Calculated properties

| compound | symmetry | system | functional | remark | result |
|---|---|---|---|---|---|
| the reaction Ti(CH3)2Cp2* → Ti(CH3)2(Cp)* + (Cp)* on Si-terminated C54-TiSi2(111) precovered with 13.2 H per nm² | - | 1.82 nm² cell | harmonic transition-state theory on optB88-vdW//rev-vdW-DF2 | the same calculation in rev-vdW-DF2 missed its lab check on clean surfaces' barriers; the surface itself rearranges; the layer rearranges into a lower form than its reference; the layer has a lower arrangement that the search missed; counts from the reactant's rearranged layer; the top may be too high, as its layer is in a higher form than the reactant's; the search may have missed a lower arrangement of the layer; may include a further rebuilding of the surface; a lower path may have been missed; may be too fast, as any rise to the separated fragments isn't counted | 200 °C forward rate constant, log10(k/s⁻¹) -7.3; 300 °C forward rate constant, log10(k/s⁻¹) -3.8; 400 °C forward rate constant, log10(k/s⁻¹) -1.4 |
| an O vacancy near the interface of amorphous Al2O3 on amorphous SiO2 | - | 5.2 Å into the amorphous Al2O3 from interface 1 | TASK | one site in one model; a metastable level in HSE06; the same calculation in HSE06 missed its lab check | (0/-1) charge transition level above the VBM of amorphous Al2O3 4.76 eV; (-1/-2) charge transition level above the VBM of amorphous Al2O3 4.41 eV |
| amorphous In-Ga-O with In:Ga = 3:1 | - | O atom (bonded to 2 In and 1 Ga; to 3 In and 1 Ga without the defect; 2.76 Å from the defect) at an O vacancy (charge +2; the missing O was bonded to 2 In and 1 Ga; nearest metals Ga at 2.0 Å, In at 2.5 Å, In at 3.0 Å, In at 3.2 Å and Ga at 3.4 Å) | r²SCAN | not checked against measurements; a learned potential made the glass; includes a lasting rearrangement of the glass; without the cell's charged background, about 0.2 eV higher per unit of positive charge; with the core hole its sign may differ | initial-state ΔBE(O 1s) vs. the O mean in the defect-free film -0.21 eV; initial-state O 1s core-level shift (CLS) from the same atom's binding energy in the pristine structure -0.19 eV |
| Ge-I | - | Cd at a substitutional site, at the measured lattice, charge -1, spin 1/2, about Cs symmetry, nucleus: Ge with 4 Ge at 2.43 to 2.46 Å, 6.28 Å from the atom with the most spin | HSE06 | probably depends on the cell's size; sensitive to the k-mesh; the isotropic part lacks core polarization | isotropic ⁷³Ge hyperfine constant -1.81 MHz; uniaxial part (A∥ − A_iso)/2 of the Ge-73 hyperfine tensor -1.01 MHz |
| monoclinic O2Zr | - | Cl incorporated on the O sublattice next to Nb incorporated on the Zr sublattice, charge 0, spin 1, on the O site with 3 Zr at a mean 2.09 Å, about C1 symmetry, nucleus: Zr with 6 O at 2.04 to 2.26 Å and 1 Cl at 2.62 Å, 3.6 Å from the atom with the most spin | DD-PBE0 on HSE06 geometries | not checked against measurements | ⁹¹Zr quadrupole coupling constant CQ -38.0 MHz |
| wurtzite AlN | P6_3mc, no. 186 | Pd incorporated on the Al sublattice, total spin moment of 3 μB in the 0 charge state and 2 μB in the -1 charge state | HSE06 | such energies were too low in their lab check | vertical photoluminescence energy for electron capture at charge 0 2.51 eV; vertical photoionization energy for electron emission from charge state -1 3.66 eV; vertical optical emission energy, defect to valence band, charge -1 before capture 1.94 eV; vertical photoionization energy for hole emission from charge state 0 3.08 eV |
| the reaction Ni(CO)3* → Ni(CO)2* + CO* on Al-terminated Ni2Al3(10-11) | - | - | harmonic transition-state theory on r²SCAN+rVV10//rev-vdW-DF2 | the same calculation in rev-vdW-DF2 missed its lab check on barriers; a bond is so stretched that an adsorbate may be little more than its pieces | 200 °C forward rate constant, log10(k/s⁻¹) 9.4; 300 °C forward rate constant, log10(k/s⁻¹) 10.0; 400 °C forward rate constant, log10(k/s⁻¹) 10.5 |
| hexafluoroacetylacetone (enol) adsorbed on GaN(0001), with OH on three in four of the top Ga atoms and H2O on the rest | - | coverage 0.95 per nm², reacted: split into C5HO2F6 (unbound) and H (on O), 1 O-H bond opened | rev-vdW-DF2//r²SCAN+rVV10 | not checked against measurements; the slab has an unscreened polarization field; the surface is metastable, as it has a lower form; other products may be lower | reactive adsorption energy from the gas (negative if exothermic) -0.88 eV |
| rock-salt PbSe | Fm-3m, no. 225 | Nb incorporated on the Pb sublattice | r²SCAN+rVV10 with HSE06 band edges | such peaks were too low in GaN; this method missed its lab check on levels | photoluminescence peak energy for radiative recombination of a valence-band hole with the defect in charge state +2 0.31 eV |
| amorphous oxide with a metal composition of In:Ga:Zn = 1:3:2 | - | O atom (of a hydroxyl; neighbours Zn at 2.04 Å (which has 4 O), Ga at 2.13 Å (6 O), In at 2.47 Å (5 O); H at 0.971 Å; 0.97 Å from the defect) at interstitial H (charge -1; as a hydroxyl; nearest metals Zn at 2.4 Å, Ga at 2.4 Å, In at 2.7 Å, Zn at 2.8 Å and Zn at 2.8 Å) | r²SCAN | not checked against measurements; a learned potential made the glass; metals trap two of the electrons, and in HSE06 such forms are almost never as stable as charge +1; without the cell's charged background, about 0.2 eV higher per unit of positive charge; with the core hole its sign may differ | initial-state ΔBE(O 1s) vs. the O mean in the defect-free film 0.68 eV; initial-state O 1s core-level shift (CLS) from the same atom's binding energy in the pristine structure 0.76 eV |
| reaction Rh(C2H4)2(Cp)* → Rh(C2H4)2* + (Cp)* on Rh(111) precovered with 7.6 CO per nm² | - | cell cross-section 1.57 nm^2 | harmonic transition-state theory on rev-vdW-DF2 | this method missed its lab check on clean surfaces' barriers; DFT didn't follow the whole path; may be too fast, as any rise to the separated fragments isn't counted | 200 °C forward rate constant, log10(k/s⁻¹) 5.6; 300 °C forward rate constant, log10(k/s⁻¹) 6.8; 400 °C forward rate constant, log10(k/s⁻¹) 7.6 |
| amorphous InGaZnO4 of low density (5.24 g/cm³) | - | O atom (of those within 4 Å) whose 1s level changes most at an O vacancy holding one H (charge -1; with two electrons trapped on metals) | r²SCAN | such values missed their lab check; a learned potential made the glass; some sites may ionize in a larger cell; some sites include a lasting rearrangement of the glass; most sites are probably less stable than at charge +1 | mean abs(C_Q) of ¹⁷O over 30 sites 3.82 MHz; 30-site minimum of the magnitude of C_Q = eQV_zz/h for O-17 1.51 MHz; upper end of the range of ¹⁷O C_Q magnitudes across 30 sites 6.08 MHz; ¹⁷O C_Q magnitude std. dev. (1σ, 30 sites) 1.28 MHz; ¹⁷O C_Q magnitude (mean of the 3 sites with 1 Ga and 2 Zn neighbors) 4.74 MHz |